Relaxed structures from a DFT study of interstitial H in amorphous In-W-Zn oxide (In:W:Zn = 3:1:2)

They can include metastable forms and reference structures, such as a clean host or a free molecule. Learned potentials proposed many of the starting structures, and made any amorphous part.

A periodic cell (HIn30O95W10Zn20, charge +1), relaxed in HSE06:
156
Lattice="12.6122 0 0 0 12.6122 0 0 0 12.6122" pbc="T T T"
O 8.559 8.91 0.132
Zn 8.358 2.131 0.154
O 9.98 11.842 0.155
O 0.064 0.04 0.326
O 0.996 7.521 0.299
O 5.929 10.945 0.303
Zn 4.167 10.071 0.528
In 8.081 10.969 0.585
O 7.512 3.794 0.746
O 10.364 6.812 0.726
O 2.358 4.435 0.937
In 8.842 5.414 0.945
Zn 2.634 6.478 0.855
O 0.917 10.299 0.895
W 1.824 12.441 1.041
Zn 5.794 0.332 1.139
In 11.411 10.522 1.186
In 10.938 0.914 1.277
O 2.194 1.518 1.292
O 5.075 2.254 1.262
O 7.031 6.388 1.644
O 3.37 11.484 1.591
O 3.955 8.669 1.872
O 8.928 1.29 1.973
Zn 1.024 8.669 2.122
H 8.971 9.189 2.103
O 11.902 2.54 2.155
Zn 3.44 2.67 2.349
O 9.282 10.087 2.281
In 6.21 3.833 2.395
O 7.178 12.081 2.424
O 9.928 4.393 2.459
O 12.194 5.812 2.507
Zn 10.92 7.337 2.48
O 11.728 9.021 2.744
O 2.272 6.978 2.766
O 11.188 11.993 2.764
O 1.348 12.167 2.874
W 11.754 4.117 2.991
O 4.362 4.254 3.183
O 7.075 8.816 3.192
O 9.088 6.985 3.264
O 6.679 2.016 3.39
O 5.266 6.937 3.502
W 7.313 7.055 3.481
W 3.822 7.996 3.523
W 8.121 0.979 3.575
O 1.005 3.992 3.553
O 2.013 9.302 3.85
In 6.284 10.691 3.808
In 2.997 11.184 3.766
O 7.175 5.039 3.921
O 4.792 12.079 3.881
O 3.197 1.707 4.051
In 10.283 10.231 4.135
Zn 8.979 4.309 4.281
In 12.543 12.38 4.335
O 9.14 2.259 4.422
In 1.458 5.869 4.388
O 4.48 9.434 4.396
O 8.961 12.071 4.488
O 11.274 4.103 4.703
In 1.629 2.516 5.005
O 3.235 6.875 5.105
O 6.994 0.534 5.244
In 4.875 1.08 5.179
O 12.408 1.563 5.221
In 4.449 4.662 5.168
O 0.016 7.166 5.183
O 11.961 10.653 5.237
O 7.28 7.257 5.367
O 9.813 8.583 5.421
In 0.721 9.175 5.509
O 1.885 11.825 5.566
Zn 10.644 2.306 5.69
O 2.329 4.362 5.808
O 6.83 10.578 5.784
O 9.324 5.332 5.932
In 10.716 6.783 5.861
O 5.105 2.888 6.082
In 8.037 8.986 6.425
W 8.219 12.245 6.462
O 9.336 0.901 6.818
In 7.427 5.519 6.777
O 5.272 5.609 6.806
O 9.233 10.812 6.801
O 4.222 12.497 6.862
O 2.233 1.713 6.986
O 1.885 8.427 7.089
In 3.715 7.237 7.2
W 2.243 12.468 7.264
O 10.744 2.87 7.476
O 5.045 8.782 7.483
In 5.414 10.815 7.576
O 12.239 9.051 7.692
O 7.549 3.686 7.778
O 11.718 6.39 7.791
O 0.416 12.451 7.756
In 2.019 4.071 7.867
O 1.84 6.18 7.935
O 7.039 12.334 7.866
In 5.626 3.19 8.038
Zn 12.146 1.64 8.111
O 2.713 10.912 8.088
W 0.554 7.549 8.194
Zn 11.39 4.514 8.272
O 7.376 9.516 8.317
O 7.868 6.562 8.519
Zn 9.066 2.715 8.551
Zn 12.136 10.816 8.681
O 0.352 3.416 8.756
O 3.777 3.749 8.839
In 6.295 7.825 8.964
O 2.462 0.503 9.341
O 4.329 6.905 9.27
Zn 8.854 10.278 9.285
O 10.469 11.204 9.465
O 5.196 11.289 9.738
O 8.586 1.359 9.828
O 5.497 1.936 9.762
Zn 3.52 1.976 9.788
O 10.092 4.163 9.758
Zn 9.053 5.801 9.92
O 0.826 7.885 9.885
In 6.797 0.329 10.04
O 11.626 1.161 9.985
O 9.239 8.548 10.127
In 3.115 11.176 10.144
Zn 4.13 5.211 10.208
O 0.819 10.867 10.28
In 0.762 0.335 10.747
In 9.927 0.089 10.751
O 2.192 5.075 10.769
O 10.835 6.693 10.889
Zn 3.946 7.915 10.901
O 7.91 11.303 10.882
In 11.469 3.1 10.951
O 6.002 8.31 10.983
O 5.77 4.747 11.129
Zn 6.251 10.21 11.07
O 0.883 2.312 11.433
O 3.136 9.537 11.473
O 3.398 2.825 11.561
O 8.32 6.381 11.698
W 9.816 8.048 11.698
In 0.915 9.245 11.657
In 5.566 2.863 11.892
O 2.527 12.284 11.934
W 1.851 3.823 11.96
O 6.793 1.127 12.139
O 12.579 4.452 12.146
O 11.252 9.167 12.092
O 10.199 1.989 12.219
In 6.24 6.533 12.22
Zn 12.154 6.314 12.371
O 4.168 6.672 12.363

A periodic cell (HIn30O95W10Zn20, charge +1), relaxed in r2SCAN:
156
Lattice="12.6122 0 0 0 12.6122 0 0 0 12.6122" pbc="T T T"
Zn 8.346 2.07 0.137
Zn 12.23 6.264 0.212
O 9.994 11.799 0.244
O 0.04 0 0.305
O 1.042 7.56 0.408
O 8.824 8.894 0.523
O 5.976 10.858 0.615
O 10.4 6.843 0.65
Zn 4.138 10.02 0.654
O 7.608 3.73 0.762
O 2.283 4.536 0.864
O 1.05 10.298 0.877
In 8.184 10.871 0.948
Zn 2.677 6.53 1.013
W 1.85 12.449 1.04
In 8.816 5.45 1.114
In 11.6 10.665 1.058
Zn 5.821 0.28 1.187
O 5.065 2.15 1.248
In 10.955 0.968 1.315
O 2.113 1.564 1.28
O 3.43 11.582 1.578
O 6.541 5.999 1.696
O 3.888 8.706 2.026
O 9.042 1.533 2.096
O 11.905 2.651 2.111
O 12.273 5.675 2.143
Zn 9.746 8.273 2.197
Zn 0.848 8.63 2.191
Zn 3.417 2.545 2.322
In 6.131 3.812 2.285
O 7.325 12.318 2.441
O 11.473 9.145 2.522
O 9.902 4.435 2.684
O 11.206 12.037 2.775
O 8.652 6.832 2.899
O 2.145 7.001 2.903
O 1.332 12.158 2.856
W 11.789 4.221 2.978
O 6.517 8.616 2.988
O 8.663 10.04 2.955
O 4.245 4.08 3.15
W 6.88 6.929 3.425
O 6.663 2.088 3.518
O 1.018 4.018 3.608
In 6.58 10.668 3.632
W 8.215 1.15 3.673
O 4.914 6.706 3.717
W 3.645 8.096 3.706
O 1.914 9.406 3.826
In 3.065 11.296 3.787
O 4.981 11.981 3.793
O 3.169 1.436 3.979
O 6.885 4.916 4.047
In 10.335 10.34 4.136
Zn 8.768 4.42 4.358
In 12.566 12.466 4.367
O 9.168 2.453 4.599
In 1.481 5.854 4.584
O 9.117 12.338 4.579
O 4.31 9.468 4.654
O 11.428 4.565 4.802
In 5.019 1.113 4.985
In 1.786 2.556 4.964
In 4.67 4.72 5.058
O 9.931 8.395 5.079
O 12.472 1.707 5.191
O 7.154 7.188 5.243
O 0.121 7.24 5.336
O 3.025 7.152 5.319
O 12.011 10.711 5.26
O 7.079 0.584 5.384
Zn 10.836 2.727 5.584
In 0.79 9.248 5.622
O 1.915 11.834 5.579
In 10.8 6.62 5.725
O 6.862 10.521 5.688
O 2.462 4.382 5.816
O 5.03 2.883 6.006
O 9.199 5.378 6.003
In 8.141 8.888 6.002
W 8.261 12.173 6.499
O 9.349 10.705 6.566
O 4.284 0.011 6.728
O 5.254 5.676 6.805
O 2.281 1.747 6.968
In 7.386 5.504 6.979
O 9.27 0.757 7.22
In 3.778 7.326 7.308
O 1.883 8.584 7.317
In 5.256 10.85 7.325
W 2.308 12.538 7.259
O 10.72 2.855 7.437
O 5.251 8.842 7.63
O 7.535 3.503 7.665
O 0.469 12.428 7.724
O 11.727 6.326 7.789
O 12.118 9.041 7.754
In 2.015 4.125 7.867
O 1.858 6.223 7.915
O 7.053 11.959 7.916
In 5.596 3.057 7.961
O 8.166 8.641 8
O 2.994 10.977 8.047
Zn 12.112 1.613 8.058
W 0.514 7.536 8.218
Zn 11.333 4.494 8.315
Zn 9.029 2.558 8.487
O 0.34 3.376 8.705
Zn 9.458 9.768 8.701
Zn 12.274 10.816 8.688
O 3.793 3.73 8.801
O 7.489 6.098 8.954
In 6.511 7.903 9.079
O 2.464 0.515 9.309
O 4.382 6.949 9.313
O 10.525 11.08 9.421
O 5.459 1.857 9.729
Zn 3.478 2.012 9.778
O 10.025 4.046 9.768
O 11.603 1.07 9.926
O 8.552 1.234 9.852
O 0.744 7.8 9.942
O 5.265 11.286 9.937
In 6.764 0.224 10.017
Zn 4.184 5.203 10.111
Zn 8.893 5.58 10.143
In 3.174 11.196 10.164
O 0.917 10.851 10.258
O 8.863 8.963 10.527
O 2.239 5.084 10.65
O 10.495 6.823 10.572
In 0.777 0.354 10.737
In 9.927 12.584 10.749
In 11.434 3.044 10.942
Zn 3.978 7.933 10.91
H 8.368 10.383 10.857
O 6.026 8.344 11.065
O 5.681 4.664 11.188
O 7.926 11.229 11.174
O 0.803 2.334 11.441
Zn 6.126 10.226 11.365
O 3.199 9.561 11.528
O 3.326 2.8 11.557
W 9.89 8.068 11.708
In 1.008 9.184 11.65
In 5.516 2.747 11.853
W 1.809 3.895 11.889
O 8.239 6.383 11.886
O 11.365 9.157 11.942
O 2.538 12.347 11.91
O 12.549 4.56 11.977
O 6.785 1.042 12.122
O 10.184 1.875 12.184
In 6.153 6.446 12.242
O 4.113 6.756 12.423

A periodic cell (HIn30O95W10Zn20, charge +1), relaxed in HSE06:
156
Lattice="12.6122 0 0 0 12.6122 0 0 0 12.6122" pbc="T T T"
Zn 8.317 2.133 0.163
Zn 12.283 6.272 0.233
O 10.015 11.834 0.238
O 0.035 0.053 0.323
O 1.094 7.585 0.448
O 8.864 8.898 0.519
O 10.46 6.863 0.686
Zn 4.139 10.029 0.665
O 6.025 10.82 0.731
O 2.294 4.539 0.781
O 1.022 10.348 0.838
O 7.676 3.817 0.858
In 8.235 10.886 0.918
Zn 2.736 6.521 1.033
W 1.834 12.479 1.027
In 8.952 5.444 1.137
In 11.593 10.707 1.072
Zn 5.856 0.298 1.199
O 5.065 2.176 1.238
In 10.942 0.996 1.322
O 2.132 1.573 1.275
O 3.392 11.579 1.549
O 6.338 6.05 1.786
O 9.055 1.578 2.114
O 12.355 5.609 2.14
Zn 0.841 8.685 2.118
O 3.992 8.726 2.092
O 11.93 2.635 2.16
Zn 9.754 8.294 2.226
In 6.133 3.807 2.273
Zn 3.421 2.547 2.355
O 7.388 12.349 2.413
O 11.48 9.189 2.514
O 9.984 4.463 2.729
O 8.614 6.811 2.84
O 11.21 12.07 2.781
O 1.338 12.179 2.847
O 8.675 10.049 2.912
W 11.863 4.197 3.019
O 2.323 6.935 2.954
O 6.517 8.583 3.064
O 4.269 4.094 3.16
W 6.872 6.891 3.425
O 6.673 2.085 3.514
In 6.596 10.675 3.505
W 8.221 1.154 3.669
O 1.067 4.003 3.686
W 3.682 8.136 3.749
O 1.943 9.412 3.668
O 5.001 11.992 3.679
In 3.075 11.34 3.754
O 3.165 1.472 4.013
O 6.894 4.894 4.038
O 4.895 6.759 3.972
In 10.287 10.386 4.155
Zn 8.788 4.394 4.365
In 12.583 12.445 4.368
O 9.163 2.437 4.617
In 1.574 5.858 4.613
O 9.111 12.356 4.561
O 4.262 9.555 4.719
O 11.457 4.503 4.827
In 5.016 1.073 4.964
O 0.051 7.191 5.04
O 9.941 8.369 5.035
In 1.818 2.567 5.082
In 4.758 4.626 5.064
O 12.516 1.667 5.229
O 12.01 10.662 5.213
O 7.057 0.53 5.332
O 7.212 7.122 5.251
In 0.75 9.134 5.33
O 2.857 7.42 5.434
O 1.884 11.75 5.546
Zn 10.854 2.672 5.592
O 6.879 10.445 5.551
In 10.811 6.58 5.658
O 2.509 4.429 5.892
O 5.059 2.815 6.024
O 9.231 5.354 6.012
In 8.17 8.845 5.981
O 9.332 10.697 6.458
W 8.193 12.118 6.479
O 4.247 12.456 6.553
O 5.288 5.608 6.808
In 5.205 10.68 6.931
O 2.357 1.601 6.953
In 7.44 5.529 7.007
O 9.144 0.72 7.216
W 2.286 12.426 7.229
In 3.858 7.198 7.307
O 1.274 8.869 7.315
O 10.711 2.787 7.45
O 5.215 8.781 7.606
O 7.523 3.544 7.693
O 11.782 6.302 7.705
O 0.469 12.357 7.707
O 6.947 11.84 7.822
O 1.854 6.464 7.878
In 5.592 3.107 7.965
In 2 4.411 7.981
O 8.131 8.691 7.978
Zn 12.165 1.613 8.055
O 3.035 10.941 8.063
Zn 11.319 4.464 8.268
W 0.33 7.68 8.306
O 11.555 8.895 8.288
Zn 9.005 2.535 8.466
O 0.382 3.409 8.598
Zn 9.64 9.572 8.717
O 3.785 3.781 8.774
Zn 12.197 10.854 8.792
O 7.533 6.143 8.963
In 6.541 7.941 9.087
O 2.447 0.477 9.292
O 4.436 6.921 9.323
O 10.43 11.149 9.431
O 5.427 1.856 9.684
Zn 3.434 2.023 9.655
O 8.496 1.22 9.838
O 10.042 4.057 9.759
O 11.616 1.095 9.929
In 6.727 0.207 9.989
O 0.813 7.835 9.993
Zn 4.226 5.197 10.17
Zn 8.914 5.597 10.174
In 3.201 11.221 10.174
O 5.255 11.373 10.217
O 0.913 10.873 10.277
O 8.909 8.921 10.531
O 2.213 5.069 10.561
O 10.529 6.798 10.642
In 9.903 0.015 10.739
In 0.784 0.368 10.732
H 8.404 10.417 10.845
In 11.41 3.051 10.947
Zn 4.014 7.946 10.905
O 6.058 8.329 11.074
O 7.938 11.213 11.21
O 5.697 4.62 11.256
O 0.783 2.356 11.416
O 3.285 2.795 11.473
O 3.21 9.566 11.53
Zn 6.166 10.203 11.455
W 9.926 8.076 11.735
In 1.031 9.211 11.655
In 5.428 2.684 11.812
W 1.794 3.906 11.828
O 12.557 4.574 11.944
O 11.385 9.159 11.945
O 2.511 12.368 11.911
O 8.257 6.366 11.957
O 6.784 1.084 12.124
O 10.162 1.909 12.19
In 6.178 6.417 12.274
O 4.137 6.734 12.39

A periodic cell (HIn30O95W10Zn20, charge +1), relaxed in r2SCAN:
156
Lattice="12.6122 0 0 0 12.6122 0 0 0 12.6122" pbc="T T T"
Zn 8.389 2.148 0.091
O 10.002 11.871 0.07
O 0.071 0.086 0.231
Zn 12.487 6.14 0.155
O 5.98 10.952 0.294
O 1.174 7.514 0.365
Zn 4.207 10.103 0.521
In 8.131 10.97 0.624
O 7.507 3.814 0.656
In 8.96 5.41 0.809
O 0.881 10.318 0.862
O 2.491 4.341 1.013
Zn 2.743 6.367 1.006
W 1.815 12.492 0.977
Zn 5.818 0.335 1.119
In 10.921 0.913 1.198
O 2.163 1.604 1.175
O 9.545 7.597 1.193
In 11.359 10.472 1.157
O 5.121 2.255 1.264
O 3.364 11.519 1.548
H 9.178 8.46 1.575
O 7.101 6.28 1.786
O 8.897 1.297 1.933
O 4.026 8.738 1.922
O 9.364 9.987 2.042
Zn 1.073 8.708 2.118
O 11.877 2.497 2.207
Zn 3.453 2.759 2.249
O 12.059 5.838 2.174
In 6.273 3.89 2.384
O 9.876 4.388 2.377
O 7.193 12.064 2.46
Zn 10.9 7.361 2.602
O 11.164 12.029 2.702
O 2.312 6.979 2.826
O 11.805 9.003 2.775
O 1.329 12.245 2.814
W 11.734 4.138 2.883
O 4.396 4.312 3.139
O 7.212 8.784 3.276
O 6.673 2.041 3.399
O 0.948 4.13 3.473
W 8.113 0.972 3.558
O 9.191 6.789 3.606
O 5.312 6.969 3.568
W 7.383 7.013 3.581
W 3.86 8.03 3.563
In 2.969 11.232 3.725
O 4.796 12.074 3.839
O 3.173 1.739 3.927
O 2.019 9.332 3.852
In 6.296 10.668 3.856
In 10.189 10.251 3.971
O 7.132 4.991 4.112
Zn 8.994 4.324 4.32
In 12.493 12.413 4.285
O 9.157 2.257 4.403
In 1.466 5.925 4.483
O 4.496 9.454 4.49
O 8.959 12.058 4.528
O 11.21 4.193 4.596
In 1.619 2.55 4.913
In 4.892 1.152 5.049
In 4.474 4.754 5.126
O 12.532 7.191 5.062
O 6.968 0.515 5.216
O 12.392 1.62 5.174
O 3.279 6.872 5.153
O 11.848 10.699 5.175
O 9.793 8.685 5.422
O 7.258 7.252 5.477
In 0.61 9.217 5.46
O 1.825 11.881 5.509
Zn 10.64 2.348 5.631
O 2.277 4.374 5.777
In 10.602 6.813 5.758
O 6.801 10.557 5.859
O 5.015 2.929 6.028
O 9.348 5.258 6.067
In 8.05 8.995 6.518
W 8.188 12.252 6.494
In 7.373 5.46 6.748
O 4.172 12.604 6.767
O 9.256 0.957 6.886
O 5.203 5.581 6.886
O 2.134 1.771 6.955
O 1.842 8.409 7.026
O 9.196 10.851 6.955
In 3.691 7.26 7.241
W 2.226 12.513 7.22
O 10.738 2.88 7.415
O 5.069 8.807 7.531
In 5.263 10.877 7.527
O 12.213 9.077 7.616
O 7.517 3.589 7.689
O 11.679 6.417 7.709
O 0.385 12.432 7.741
In 1.952 4.026 7.845
O 6.928 12.347 7.84
O 1.795 6.164 7.936
In 5.563 3.196 7.992
O 2.781 10.921 7.991
Zn 12.125 1.65 8.067
Zn 11.289 4.567 8.163
W 0.505 7.544 8.154
Zn 9.046 2.666 8.444
O 7.574 9.305 8.5
O 7.655 6.404 8.571
Zn 12.152 10.783 8.638
O 0.245 3.473 8.773
O 3.706 3.712 8.838
In 6.221 7.792 9.028
O 2.465 0.485 9.273
O 4.222 6.931 9.328
Zn 8.98 10.084 9.432
O 10.565 11.008 9.636
O 5.494 1.948 9.735
O 10.104 4.269 9.732
O 5.187 11.256 9.717
O 8.586 1.404 9.8
Zn 3.522 1.931 9.796
O 11.589 1.144 9.917
Zn 8.868 5.731 9.871
O 0.699 7.854 9.88
In 6.788 0.337 9.988
O 9.867 7.777 9.964
Zn 4.108 5.179 10.147
In 3.113 11.137 10.107
O 0.874 10.817 10.218
In 9.894 0.066 10.68
In 0.732 0.292 10.669
O 7.928 11.35 10.774
In 11.531 3.147 10.866
O 2.243 5.027 10.873
Zn 3.929 7.881 11.013
Zn 6.324 10.202 11.043
O 5.742 4.763 11.079
O 5.952 8.312 11.052
O 0.976 2.294 11.228
O 3.14 9.533 11.509
O 3.485 2.732 11.577
In 0.95 9.205 11.649
O 8.237 6.395 11.677
W 9.885 7.927 11.729
In 5.639 2.872 11.881
O 2.536 12.293 11.876
W 1.94 3.709 12.013
O 8.59 9.151 12.026
O 6.831 1.107 12.12
O 11.361 8.976 12.088
O 10.234 2.078 12.185
O 10.663 6.197 12.162
O 0.075 4.28 12.3
In 6.229 6.488 12.272
O 4.205 6.675 12.496

A periodic cell (HIn30O95W10Zn20, charge +1), relaxed in HSE06:
156
Lattice="12.6122 0 0 0 12.6122 0 0 0 12.6122" pbc="T T T"
Zn 8.383 2.168 0.127
O 9.992 11.863 0.073
Zn 12.471 6.157 0.153
O 0.08 0.102 0.252
O 6.001 10.942 0.3
O 1.166 7.531 0.362
Zn 4.216 10.078 0.519
In 8.136 10.954 0.649
O 7.517 3.835 0.697
In 8.931 5.446 0.847
O 0.853 10.327 0.852
O 2.464 4.348 0.962
Zn 2.746 6.388 0.99
W 1.815 12.461 0.987
Zn 5.854 0.344 1.115
In 10.923 0.902 1.206
O 2.198 1.543 1.212
O 9.538 7.622 1.204
In 11.344 10.463 1.165
O 5.132 2.258 1.256
O 3.34 11.467 1.548
H 9.177 8.475 1.59
O 7.084 6.332 1.785
O 4.01 8.708 1.925
O 8.907 1.274 1.953
Zn 1.064 8.714 2.111
O 9.367 9.998 2.065
O 11.857 2.545 2.157
O 12.051 5.829 2.179
Zn 3.472 2.735 2.254
In 6.276 3.881 2.394
O 9.87 4.42 2.388
O 7.185 12.062 2.464
Zn 10.891 7.359 2.61
O 11.176 12.028 2.701
O 2.32 6.958 2.829
O 11.799 9.001 2.768
O 1.339 12.209 2.825
W 11.71 4.146 2.89
O 4.407 4.302 3.139
O 7.186 8.788 3.297
O 6.692 2.036 3.383
O 0.908 4.139 3.511
W 8.117 0.977 3.569
O 9.159 6.813 3.595
O 5.298 6.969 3.582
W 7.369 7.022 3.583
W 3.851 8.019 3.564
In 2.967 11.199 3.724
O 2.013 9.314 3.848
O 4.772 12.066 3.846
In 6.283 10.681 3.855
O 3.175 1.763 3.951
In 10.198 10.256 3.98
O 7.137 5.004 4.081
Zn 8.992 4.351 4.345
In 12.508 12.393 4.278
O 9.146 2.246 4.415
In 1.471 5.925 4.485
O 4.483 9.451 4.464
O 8.944 12.057 4.524
O 11.172 4.17 4.593
In 1.614 2.555 4.918
In 4.864 1.124 5.067
O 12.403 1.608 5.124
In 4.481 4.722 5.121
O 12.531 7.179 5.074
O 6.954 0.511 5.201
O 3.254 6.9 5.152
O 11.873 10.679 5.154
O 9.794 8.687 5.413
O 7.252 7.253 5.479
In 0.62 9.195 5.453
O 1.84 11.86 5.525
Zn 10.663 2.342 5.63
O 2.298 4.371 5.766
In 10.614 6.842 5.813
O 6.785 10.567 5.849
O 5.041 2.908 6.016
O 9.337 5.312 6.081
In 8.036 9.009 6.468
W 8.161 12.249 6.481
In 7.366 5.481 6.781
O 5.202 5.605 6.83
O 4.169 12.598 6.781
O 9.207 0.953 6.879
O 2.151 1.741 6.935
O 9.18 10.863 6.919
O 1.845 8.418 7.026
In 3.713 7.28 7.22
W 2.21 12.506 7.22
O 10.744 2.86 7.423
O 5.072 8.83 7.545
In 5.237 10.89 7.539
O 12.222 9.061 7.622
O 7.514 3.593 7.675
O 11.711 6.413 7.723
O 0.391 12.431 7.738
In 1.992 4.063 7.833
O 6.916 12.332 7.834
O 1.815 6.182 7.919
In 5.588 3.13 7.969
O 2.785 10.935 8.002
Zn 12.146 1.662 8.104
Zn 11.319 4.545 8.191
W 0.527 7.549 8.155
Zn 9.043 2.654 8.427
O 7.631 9.24 8.457
O 7.599 6.345 8.633
O 0.299 3.465 8.719
Zn 12.158 10.777 8.657
O 3.745 3.703 8.798
In 6.235 7.806 9.022
O 2.45 0.487 9.28
O 4.247 6.929 9.298
Zn 8.97 10.104 9.409
O 10.556 11.027 9.619
O 5.5 1.93 9.72
O 5.175 11.262 9.722
O 8.601 1.387 9.791
Zn 3.527 1.931 9.776
O 10.13 4.266 9.753
Zn 8.871 5.724 9.909
O 0.729 7.866 9.867
In 6.804 0.34 9.983
O 11.601 1.148 9.952
O 9.867 7.75 10
Zn 4.161 5.172 10.104
In 3.106 11.147 10.11
O 0.869 10.832 10.236
In 9.896 0.059 10.685
In 0.745 0.305 10.698
O 7.924 11.351 10.744
O 2.273 5.032 10.817
In 11.503 3.132 10.907
Zn 3.931 7.882 10.98
O 5.956 8.319 11.033
Zn 6.32 10.216 11.046
O 5.74 4.752 11.121
O 0.969 2.308 11.248
O 3.137 9.533 11.49
O 3.471 2.738 11.558
O 8.225 6.408 11.708
W 9.874 7.929 11.749
In 0.95 9.218 11.651
In 5.616 2.865 11.883
O 2.529 12.278 11.889
W 1.941 3.742 11.962
O 8.596 9.16 12.035
O 6.833 1.134 12.108
O 11.352 8.968 12.091
O 10.225 2.062 12.205
O 0.088 4.327 12.216
O 10.633 6.209 12.201
In 6.22 6.502 12.267
O 4.209 6.698 12.479

A periodic cell (HIn30O95W10Zn20, charge -1), relaxed in r2SCAN:
156
Lattice="12.6122 0 0 0 12.6122 0 0 0 12.6122" pbc="T T T"
Zn 12.219 6.293 0.021
Zn 8.358 2.14 0.116
O 9.96 11.881 0.147
O 1.163 7.492 0.221
O 0.047 0.045 0.351
O 6.025 10.916 0.429
Zn 4.204 10.079 0.54
In 8.226 10.665 0.559
O 7.517 3.817 0.671
O 10.354 6.875 0.732
Zn 2.784 6.439 0.831
O 0.941 10.291 0.809
O 2.436 4.415 0.929
In 8.91 5.407 0.88
W 1.822 12.42 1.065
Zn 5.937 0.316 1.167
In 11.472 10.544 1.194
In 10.889 0.917 1.305
O 5.096 2.295 1.258
O 2.219 1.5 1.353
O 7.098 6.396 1.588
O 3.361 11.446 1.615
O 3.96 8.589 1.768
Zn 1.117 8.576 1.923
O 8.899 1.447 1.982
O 12.323 5.591 2.018
O 9.578 9.866 2.004
O 11.924 2.577 2.052
Zn 3.437 2.701 2.335
In 6.171 3.961 2.297
Zn 10.341 8.013 2.26
O 9.92 4.413 2.472
O 7.262 12.171 2.579
O 2.325 6.884 2.732
O 11.984 8.899 2.772
O 11.099 12.034 2.785
W 11.803 4.158 2.872
O 1.262 12.123 2.882
O 7.044 8.869 3.044
O 4.309 4.32 3.147
O 6.655 2.216 3.43
O 9.099 7.015 3.403
O 5.265 6.955 3.482
W 7.29 7.133 3.476
W 3.806 8.011 3.477
W 8.084 1.14 3.595
O 1.01 3.948 3.571
O 2.049 9.288 3.699
In 6.279 10.73 3.838
In 2.964 11.199 3.801
O 7.067 5.107 3.901
O 4.763 12.133 3.88
O 3.232 1.808 4.091
In 9.819 10.427 4.078
Zn 8.848 4.342 4.153
O 4.492 9.48 4.317
O 9.165 2.405 4.445
In 1.588 5.784 4.414
In 12.425 12.329 4.402
O 11.333 4.365 4.677
O 9.027 12.42 4.668
In 0.297 8.966 4.823
O 12.541 6.926 4.916
In 1.59 2.492 5.046
In 4.552 4.585 5.149
O 3.223 6.991 5.104
In 4.85 1.116 5.227
O 12.321 1.605 5.152
O 11.715 10.574 5.191
O 6.935 0.698 5.269
O 7.268 7.406 5.333
O 1.804 11.926 5.529
Zn 10.68 2.592 5.644
O 2.426 4.335 5.818
In 10.828 6.227 5.821
O 6.782 10.77 5.839
O 9.148 5.09 5.916
O 5.248 2.904 6.183
In 8.255 9.226 6.235
W 8.167 12.488 6.541
O 9.941 7.977 6.572
O 5.28 5.661 6.753
In 7.402 5.665 6.789
O 1.417 8.556 6.765
O 4.134 12.526 6.876
O 9.088 1.271 7.037
O 2.118 1.756 7.033
O 9.221 11.113 6.992
In 3.724 7.224 7.183
H 10.492 8.348 7.296
W 2.175 12.469 7.268
O 10.891 3.006 7.458
O 4.858 8.895 7.521
In 5.439 10.881 7.571
O 11.918 6.308 7.749
O 1.946 6.282 7.797
O 0.327 12.473 7.758
In 2.026 4.205 7.917
O 6.898 12.516 7.898
Zn 12.226 1.73 8.116
W 0.548 7.716 8.117
O 2.592 10.898 8.081
In 5.704 3.258 8.157
O 7.62 3.93 8.209
O 11.886 9.002 8.153
O 7.372 9.592 8.2
Zn 9.168 2.675 8.545
Zn 11.431 4.606 8.503
O 7.672 6.59 8.59
Zn 12.073 10.886 8.725
O 0.413 3.475 8.904
O 3.803 3.781 8.854
In 6.237 7.984 8.913
O 2.443 0.508 9.335
O 4.357 6.918 9.266
Zn 8.841 10.245 9.284
O 10.419 11.24 9.53
O 1.255 8.055 9.729
O 5.477 1.928 9.802
Zn 3.492 1.995 9.752
O 10.047 4.133 9.812
Zn 8.343 5.217 9.812
O 9.494 8.46 9.839
O 5.172 11.297 9.765
O 8.558 1.432 9.922
O 11.621 1.2 9.969
In 6.793 0.322 10.069
In 3.085 11.168 10.141
Zn 4.207 5.248 10.25
O 0.807 10.907 10.274
O 2.258 5.096 10.74
In 9.91 0.13 10.793
In 0.745 0.346 10.775
O 11.167 6.66 10.946
Zn 3.909 7.911 10.883
O 7.892 11.253 10.853
In 11.495 3.112 10.98
O 5.961 4.734 10.977
O 5.978 8.367 10.979
Zn 6.221 10.251 11.129
O 0.92 2.29 11.483
O 3.432 2.821 11.536
O 8.441 6.232 11.527
W 9.954 7.931 11.45
O 3.18 9.55 11.502
In 0.891 9.202 11.561
In 5.587 2.878 11.869
W 1.876 3.842 11.94
O 2.531 12.298 11.945
O 11.287 9.16 12.008
O 0.035 4.458 12.111
In 6.384 6.6 12.133
O 6.795 1.11 12.16
O 10.21 2.03 12.244
O 4.271 6.546 12.254
O 8.536 8.731 12.401
